Computed values

hexagonal LiBaBi in P-62m, no. 189, Cd_{Li}, 11.1% Cd doping by DFT-PBE -> cell parameter a 8.410 Å, unit cell dimension c 5.083 Å, mean dopant-site bond length (CN = 12) 3.640 Å, change in average atomic volume 0.614 %
rhombohedral TiSiC2 in R3m, no. 160, Sb_{Si}, biaxially strained by -1% in the ordered crystal's own (0001) plane, 1 out of 16 by DFT-PBEsol -> cell parameter a 3.138 Å, unit cell dimension c 16.20 Å, mean dopant-site bond length (CN = 4) 2.094 Å, change in average atomic volume 0.761 %
tetragonal FeGa3 in P42/mnm, no. 136, Ge_{Ga} (3-fold site), 8.33% Ge doping by DFT-PBEsol -> cell parameter a 6.213 Å, unit cell dimension c 6.440 Å, mean dopant-site bond length (CN = 3) 2.374 Å, change in average atomic volume -0.274 %
monoclinic YScGa4N6 in Cm, no. 8, Zn_{Ga} (site 2 of 2), 8.33% Zn doping by DFT-PBEsol -> cell parameter a 5.810 Å, cell parameter along the b axis 10.10 Å, unit cell dimension c 5.193 Å, mean dopant-site bond length (CN = 4) 2.001 Å, change in average atomic volume 0.204 %